| Crystal | Space group | Case | Method | Remark | Result |
|---|---|---|---|---|---|
| 2H-Se2W | - | W-site Re, net spin 0 μB at charge +1 and 1 μB at charge 0 | DFT-r2SCAN | - | mass-weighted lattice relaxation ΔQ between the +1 and 0 charge states 2.89 amu^½ Å; largest atomic displacement between the +1 and 0 charge states 0.15 Å |
| ordered Hf0.5Zr0.5O2 | Pc | pair made of an O vacancy defect and Hf-site Sc, on the O site with 2 Hf + 2 Zr neighbours at a mean 2.19 Å, net spin 1 μB at charge -2 and 0 μB at charge -3, in a metastable form at charge -3 | DD-r2SCAN | the pair isn't bound at some charges | mass-weighted lattice relaxation ΔQ between the -2 and -3 charge states 1.83 amu^½ Å; largest atomic displacement between the -2 and -3 charge states 0.11 Å |
| 2H-S2W | P6_3/mmc | S-site Cl, net spin 0 μB at charge +1 and 1 μB at charge 0 | DFT-r2SCAN | - | mass-weighted lattice relaxation ΔQ between the +1 and 0 charge states 1.98 amu^½ Å; largest atomic displacement between the +1 and 0 charge states 0.19 Å |
| monoclinic HfO2 | - | pair made of a H interstitial and an O vacancy defect, on the O site with 3 Hf neighbours at a mean 2.08 Å, net spin 0 μB at charge +3 and 1 μB at charge +2 | HISS | one charge is never the lowest (negative U); the pair isn't bound at some charges | mass-weighted lattice relaxation ΔQ between the +3 and +2 charge states 3.70 amu^½ Å; largest atomic displacement between the +3 and +2 charge states 0.23 Å |
| GaInO4Zn | P2/m | pair made of a F interstitial and O-site F, with its cations ordered, on the O site with 2 Ga + 2 Zn neighbours at a mean 1.99 Å, net spin 1 μB at charge +1 and 0 μB at charge 0 | DFT-r2SCAN | one charge would lose its carrier to a band | mass-weighted lattice relaxation ΔQ between the +1 and 0 charge states 1.69 amu^½ Å; largest atomic displacement between the +1 and 0 charge states 0.23 Å |
| beta-N4Si3 | - | pair made of a H interstitial and a N vacancy defect, on the N site with 3 Si neighbours at a mean 1.73 Å, net spin 1 μB at charge +1 and 0 μB at charge 0, in a metastable form at charge +1 | HISS | one charge is never the lowest (negative U) | mass-weighted lattice relaxation ΔQ between the +1 and 0 charge states 2.89 amu^½ Å; largest atomic displacement between the +1 and 0 charge states 0.36 Å |
| GaN | - | pair made of a Ga vacancy defect and N-site O, net spin 1 μB at charge +1 and 2 μB at charge 0 | DFT-r2SCAN | the spin is unsure; may be a broken-symmetry spin state | mass-weighted lattice relaxation ΔQ between the +1 and 0 charge states 1.34 amu^½ Å; largest atomic displacement between the +1 and 0 charge states 0.09 Å |
| 3C-SiC | F-43m | Fe on Si's site, net spin 4 μB at charge 0 and 5 μB at charge -1 | DFT-HSE06 | - | mass-weighted lattice relaxation ΔQ between the 0 and -1 charge states 0.62 amu^½ Å; largest atomic displacement between the 0 and -1 charge states 0.05 Å |